Calculated properties

Compound  System  Functional  Remark  Result
MoF5* + Si* → MoF4* + SiF* on Si-terminated Mo5Si3(110)  -  optB88-vdW//rev-vdW-DF2  this method puts whole depositions too far uphill  ΔE of reaction with adsorbates at infinite separation -0.71 eV
reaction Ir(EtCp)(chd)* + O* → Ir(chd)* + cyclo[C(CH2CH3)(O)CHCHCHCH]* on Ir(211)  chd: 1,3-cyclohexadiene  rev-vdW-DF2  this method puts whole depositions too far uphill; an adsorbate's ring lies on the surface, and has nearly left its metal  ΔE of reaction with adsorbates at infinite separation -0.46 eV
TaBr* → Ta* + Br* on Si-terminated TaSi2(10-12) with 3.9 Cl/nm² precoverage  slab area 1.53 × 10⁻¹⁴ cm² per cell  rev-vdW-DF2  this method puts whole depositions too far uphill; the layer rearranges into a higher form than its reference, and a lower one may exist; an adsorbed state may be short-lived  ΔE of reaction with adsorbates at infinite separation 1.31 eV
elementary step AlHI2* + * → AlHI* + I* on NiAl(100) with Al termination  -  r2SCAN+rVV10//rev-vdW-DF2  this method puts whole depositions too far uphill  ΔE of reaction with adsorbates at infinite separation -0.47 eV
the reaction TiBr* + H* → Ti* + HBr* on Si/Ti-terminated C54-TiSi2(131) (axes a < b < c)  -  rev-vdW-DF2  this method puts whole depositions too far uphill  ΔE of reaction with adsorbates at infinite separation 2.28 eV
(110) surface of silicon with one F atop every top-layer Si atom  etch step (*Si)(*SiF)2SiF + F(g) → Si-F-Si, with the radical bridging the two atoms whose bond has parted (F• breaking the Si-Si chain bond), periodic surface cell, 1.25 nm² in area  HSE06-D3(BJ)//r2SCAN+rVV10  not checked against measurements; a structure isn't fully relaxed  E(product) − E(separated reactants) -2.58 eV
a-Si3N4 (4.3 F nm⁻², 4.3 NH nm⁻²)  etch step (*N)2(*NH)SiF + HF(g) + H2O(g) → (*N)(*NH)SiF2 + *NH + H2O(g) (HF breaking the Si-N back bond (to *N), with H2O as the proton's relay), at the Si atom initially bonded to one F (1.59 Å) and three N (1.69, 1.80, 1.84 Å), 1.80 Å bond cleaved, 1.16 nm² surface cell  HSE06-D3(BJ)//r2SCAN+rVV10  not checked against measurements; its edge-sharing tetrahedra may be unusually reactive; one patch of a glass that a learned potential made; one site of one small amorphous model; the surface is metastable, as it has a lower form  adsorbed product complex energy with respect to the isolated reactants -0.77 eV
decomposition of adsorbed Al(N(CH3)2)3 to Al(N(CH3)2)2* + N(CH3)2* on the Al-terminated Ni2Al3(10-11) slab  -  r2SCAN+rVV10//rev-vdW-DF2  this method puts whole depositions too far uphill  ΔE of reaction with adsorbates at infinite separation -0.32 eV
amorphous TiO2  reaction Ti-O + HBr → Ti-Br + H-O of one molecule with one Ti-O bond, at one 2.08 Å bond picked for a low transition state and for a low product, with the attacked Ti bonded to 5 O, and the leaving O to 2 Ti at an angle of 143° to the bond  r2SCAN on r2SCAN+rVV10 geometries  the same calculation in r2SCAN+rVV10 missed its lab check on reaction energies; a learned potential made the glass; other bonds change too; the search is unsure in glasses with a metal; the molecule falls apart with no barrier; the attacked bond doesn't fully break  reaction energy relative to the gas-phase molecule and the pristine glass (negative = exothermic) -0.05 eV
Al–ligand bond cleavage in Al(N(CH3)3)* to give Al* + N(CH3)3* on Pt(111)  -  rev-vdW-DF2  this method puts whole depositions too far uphill  ΔE of reaction with adsorbates at infinite separation 0.60 eV
surface reaction AlH2F_ads → AlH2_ads + F_ads on RuAl(110), Al/Ru termination  -  RPBE//rev-vdW-DF2  this method puts whole depositions too far uphill  ΔE of reaction with adsorbates at infinite separation 1.71 eV
surface reaction SiH3CH3_ad → SiH2CH3_ad + H_ad on Si-terminated MoSi2(112) (tetragonal phase) in the presence of 12.1 coadsorbed O per nm²  slab area 1.24 × 10⁻¹⁴ cm² per cell  r2SCAN+rVV10//rev-vdW-DF2  not checked against measurements; the surface itself rearranges; the layer has a lower arrangement that the search missed; may include a further rebuilding of the surface  ΔE of reaction with adsorbates at infinite separation -0.14 eV
surface reaction SiClI2_ads → SiClI_ads + I_ads on Ti5Si3(0001), Si/Ti termination  -  optB88-vdW//rev-vdW-DF2  not checked against measurements; the program warned about an electronic state  ΔE of reaction with adsorbates at infinite separation -1.47 eV
reaction Al(acac)(CH3)2* → Al(CH3)2* + acac* on Al/Cu-terminated θ-CuAl2(101)  acac: acetylacetonate  r2SCAN+rVV10//rev-vdW-DF2  this method puts whole depositions too far uphill  ΔE of reaction with adsorbates at infinite separation 0.38 eV
(10-10) α-quartz SiO2 bearing 7.6 vicinal OH groups per nm²  etch step (*O)3Si(OH) + HF(g) + NH3(g) → (*O)3SiF + H2O(g) + NH3(g) (HF replacing OH, with NH3 as the proton's relay), simulation box with 1.31 nm² in-plane area  r2SCAN+rVV10  not checked against measurements  E(separated products) − E(separated reactants) 0.03 eV; adsorbed product complex energy with respect to the isolated reactants -1.28 eV; energy change on desorption of both gaseous product molecules 1.30 eV
reaction Cu(C2H4)* → Cu* + C2H4* on Al/Cu-terminated η2-CuAl(001) (axes b < c < a)  -  RPBE//rev-vdW-DF2  this method puts whole depositions too far uphill  ΔE of reaction with adsorbates at infinite separation -0.20 eV